First-principles data

We ran PBEsol on trigonal AcO6ScW [P312, #149] and found that its static dielectric constant ε_0 is 23.8.